DFT results

[r²SCAN+rVV10] α-cristobalite SiO2(101) with 4.9 single silanols per nm², loss peak (mostly the O-H stretch of weakly hydrogen-bonded OH bonded to Si; the lower in wavenumber of 2 such) in the infrared difference spectrum (after less before, reacting groups only, field normal to the surface, 20 cm-1 line width) of the step O-H* + BCl3 → O-BCl2* + HCl, 1.6 nm² cell (remark: such values missed their lab check in r2SCAN+rVV10; the product may have lower forms): ω_harm = 3713 cm-1